| Crystal | Symmetry | Case | Theory | Remark | Result |
|---|---|---|---|---|---|
| (1 1 0)-oriented Ge2N2O surface | Imm2 | 8.8 Å film | GGA-PBE | - | electron affinity (EA) 5.1 eV |
| NiPdPt4Ge3 | Pm | - | GGA-PBE | - | DOS near E_F (about ±0.4 eV) 0.288 states/eV per atom |
| WMo3Se2Te6 | Imm2 | P substituting for Se, 1 in 4 | r2SCAN+rVV10 | doubtful: it includes the strain energy of another functional's geometry | substitutional energy 1.1 eV |
| Be2Zn4Te2SSe3 | Cm | - | PET-OMat-S (machine-learned potential) | - | atomic volume 23 Å³ per atom |
| NbW2CN2 | P-6m2 | Cl-for-N substitution (ClN), 1 in 8 | GGA-PBEsol | - | DOS near E_F (about ±0.4 eV) 0.346 states/eV per atom |
| Mo3SSe3Te2 | Cm | 2D sheet, 2 layers | PBE+D3(BJ) | doubtful | ionisation energy 5.1 eV |
| InGaSb2 | P3m1 | - | GGA-PBEsol | without LO-TO splitting | highest optical phonon frequency at Γ 205 cm-1 |
| PtPdSe4 | P2/m | neutral Pd antisite on the Se site (PdSe) (next to 2 Pd and 1 Pt), 24-atom cell, from the pure elements | rVV10 | - | E_f 0.6 eV |